First-principles data

Mg2Cd4Se2S3Te in Cm, No. 8
functional: DFT-r2SCAN
electron effective mass: 0.16 m_e

MnS2O6F2 in P-3, No. 147, 2D form, 1 layer
functional: HISS
electron effective mass: 0.64 m_e

LiBaBi in P6_3/mmc, No. 194
functional: DFT-PBEsol
electron effective mass: 0.31 m_e

MgLaInSiO6 in I-4, No. 82
functional: rMS-RPBEl
electron effective mass: 0.43 m_e

Mg2Zn4S5Te in Cm
functional: DFT-PBEsol
electron effective mass: 0.18 m_e

PbBi2Po4 in R-3m, sheet, 2 layers
functional: HISS
electron effective mass: 0.06 m_e

RbMg3CdP3 in Pmm2
functional: mBEEF
electron effective mass: 0.42 m_e

LiTaNb2O8 in P-1, No. 2
functional: r2SCAN+rVV10
remark: doubtful
electron effective mass: 2.36 m_e

Cu3Ga3S4O2 in P-1
functional: DFT-PBEsol
remark: doubtful
electron effective mass: 0.31 m_e

K2NaSbO4 in I-4, No. 82
functional: DFT-r2SCAN
electron effective mass: 0.50 m_e

CdZn4Se2Te3 in Cm
functional: DFT-PBEsol
electron effective mass: 0.08 m_e

AgCuAl2Se4 in Amm2, No. 38
functional: TASK
electron effective mass: 0.21 m_e

K2TiBr4I2 in C2/m, No. 12
functional: DFT-r2SCAN
remark: doubtful
electron effective mass: 2.09 m_e

GeC7 in Cm, No. 8
functional: DFT-PBEsol
electron effective mass: 0.41 m_e

SrCuBiSe3 in P2_1/m, No. 11
functional: optB88-vdW
electron effective mass: 0.26 m_e

KLiTe in P4/nmm, No. 129
functional: DFT-r2SCAN
electron effective mass: 0.27 m_e

Ca2CdO3 in Immm, No. 71
functional: r2SCAN+D3(BJ)
electron effective mass: 0.36 m_e

InGaS2 in P63mc, sheet, 1 layer
functional: r2SCAN+D4
electron effective mass: 0.23 m_e

NaIBr3 in P-1
functional: TM
remark: doubtful
electron effective mass: 1.19 m_e

ordered AlP0.5Sb0.5 in Fdd2, No. 43
functional: rSCAN
remark: doubtful
electron effective mass: 0.33 m_e

KRbCdSiS4 in I222, No. 23
functional: DFT-r2SCAN
electron effective mass: 0.39 m_e

Li3AcBi2 in P-3m1, No. 164
functional: optPBE-vdW
remark: doubtful: the gap is so narrow that the bands may be inverted
electron effective mass: 0.25 m_e

ordered Mg0.2Cd0.8Se in Cm, No. 8
functional: HSE12s
electron effective mass: 0.14 m_e

Sb2SeTe2 in P2/m
functional: r2SCAN+D3(BJ)
electron effective mass: 0.22 m_e

Cs3RbSr4Sb4 in I4mm, No. 107
functional: DFT-PBEsol
electron effective mass: 0.22 m_e

Hg8MgCdSe8Te2 in C2, No. 5
functional: SOGGA11
electron effective mass: 0.05 m_e

SnGe2SeTe2 in Cm
functional: DFT (LDA)
remark: doubtful: the gap is so narrow that the bands may be inverted
electron effective mass: 0.12 m_e

CuAgHgSiS4 in Pc
functional: DFT-PBEsol
electron effective mass: 0.14 m_e

Hf6In2S in Fm-3m, No. 225
functional: HISS
remark: doubtful: the gap is so narrow that the bands may be inverted
electron effective mass: 0.30 m_e

Mg2Al2Se3Te2 in P-3m1, No. 164, 2D form, 1 layer
functional: PBEsol+D3(BJ)
electron effective mass: 0.26 m_e

BaPb4TeS4 in Imm2, No. 44
functional: DFT-PBEsol
electron effective mass: 0.34 m_e

K2LiGaP2 in Ibam
functional: DFT-PBEsol
remark: doubtful
electron effective mass: 0.72 m_e